Simulation summary

When InGa2Se3 (space group C2/m, no. 12) is calculated with rev-vdW-DF2, the average volume per atom is 26.8 Å^3/atom.
We ran r2SCAN+rVV10 on ScSnO(BO3) (space group Pnma) and found that its average volume per atom is 13.5 Å^3/atom.